DFT results

harmonic transition-state theory on rev-vdW-DF2 run on loss of one Cl atom from adsorbed SiCl2I2 to the surface, forming SiClI2* and Cl*, on Si-terminated CoSi2(111) (remark: this method missed its lab check on barriers) finished: log10 of the forward rate constant in s⁻¹ (200 °C) = 3.8, log10 of the forward rate constant in s⁻¹ (300 °C) = 5.5, log10 of the forward rate constant in s⁻¹ (400 °C) = 6.7, log10 of the backward rate constant in s⁻¹ (300 °C, per site at unit coverages) = -3.0, log10 of the reaction probability per collision from the gas (300 °C) = -7.2
DFT (r2SCAN) run on interstitial O2 in an amorphous In–Ga–Zn oxide with atomic ratio In:Ga:Zn = 3:2:1, at a site beside a void where it rests at charge 0 as a triplet O2 molecule, with O bonded to no metal, and O bonded to In at 2.58 Å (remark: a learned potential made the glass; not checked against measurements, and a related check on crystals missed; one site in one model) finished: transition level below conduction band (0/-2) = 0.27 eV, transition level below conduction band (0/-1) = 0.45 eV, transition level below conduction band (-1/-2) = 0.08 eV
r²SCAN ΔSCF run on monoclinic HfO2 in P21/c, no. 14, Al at the Hf position neighboring N at the O position (Al(Hf)–N(O)), charge +2, on the O site with 3 Hf at 2.04 to 2.14 Å, atom: Al with 4 O at 1.82 to 1.90 Å and 1 N at 1.89 Å, part of the defect (remark: such values missed their lab check, which had only other elements) finished: core-level Al 2p binding-energy shift (relative to Al on Hf's site at charge -1) = 0.05 eV, initial-state part of the Al 2p shift (relative to Al on Hf's site at charge -1) = 0.07 eV, final-state (screening) part of the Al 2p shift (relative to Al on Hf's site at charge -1) = -0.02 eV
LAK on r²SCAN geometries run on amorphous InGaZnO_x (In/Ga/Zn molar ratio 4/2/3), In atom (bonded to 4 O and 1 H; to 5 O without the defect; 2.09 Å from the defect) at an O vacancy holding two H (charge 0; as two H on metals; the missing O was bonded to 2 In and 2 Ga; nearest metals Ga at 1.7 Å, Ga at 2.2 Å, In at 2.4 Å, In at 2.4 Å and Zn at 3.6 Å) (remark: such values missed their lab check, which had only other elements; a learned potential made the glass) finished: quadrupole coupling C_Q of ¹¹⁵In = -71 MHz